Q: What does HSE06 give for a neutral hydrogen interstitial in trigonal CsRbCdHgSb₂ [P3m1] (24-site supercell)?
A: The calculated E_gap (HOMO-LUMO) is 0.000 eV.

Q: What does r2SCAN give for copper on the gold site in tetragonal MnPd₉Au₂ [P4/mmm] (1 in every 4 substituted)?
A: The a is 3.912 Å, the c lattice constant is 11.84 Å, the average bond length at the dopant site (12 nearest neighbors) is 2.754 Å and the relative change in mean atomic volume is -1.452 %.

Task: estimate the r2SCAN result for the rhombohedral BaSr₂Mg₂In₂ (112̄0) surface [R3̄m] (10.4 Å thick).
Answer: nearest-neighbor distance averaged over all atoms 3.169 Å, height difference between the highest and lowest nuclei in the film 8.401 Å and shortest interatomic distance 2.888 Å

Task: estimate the r2SCAN result for the cubic LiMgPtSb (110) surface [F4̄3m] (6.9 Å thick).
Answer: work function 2.39 eV

Task: estimate the r2SCAN+rVV10 result for tungsten on the titanium site in L21 TiCo₂Al (1 in every 8 substituted).
Answer: energy of substitution 1.22 eV

Task: estimate the HSE06 result for a neutral hydrogen interstitial in rhombohedral BaCuZnAl [R3m] (relative to the pure elements, supercell of 32 atoms) (remark: doubtful: it includes the strain energy of another functional's geometry).
Answer: energy of formation -0.71 eV

Task: estimate the LDA result for the (0001) surface of Ag4In [R-3m] (11.7 Å film) (remark: doubtful).
Answer: DOS near EF (about ±0.2 eV) 0.371 states/eV per atom

Task: estimate the PBEsol result for the monoclinic SrYAuSe₃ (010) surface [P2₁/m] (10.2 Å thick).
Answer: surface formation energy 0.71 J/m^2

Task: estimate the r2SCAN result for the orthorhombic Au₃Sn₂ (010) surface [Fdd2] (7.0 Å thick) (remark: doubtful).
Answer: DOS near EF (about ±0.2 eV) 0.438 states/eV per atom

Task: estimate the M06-SX result for the neutral selenium vacancy (next to 1 Cd and 3 Mg) in trigonal Mg₂Cd₄S₃Se₃ [P3m1] (48-site supercell).
Answer: calculated maximum bandgap in the neighbourhood of the Fermi energy 1.879 eV and calculated E_gap (HOMO-LUMO) 1.879 eV

Task: estimate the PBEsol result for the neutral yttrium vacancy in tetragonal YRh₂As₂ [P4/nmm] (30-site supercell).
Answer: DOS near EF (about ±0.4 eV) 0.571 states/eV per atom

Task: estimate the revTPSS result for neutral calcium on the thallium site in inverse perovskite Ca₃TlN (relative to the pure elements, supercell of 40 atoms) (remark: doubtful: it includes the strain energy of another functional's geometry).
Answer: energy of formation 1.53 eV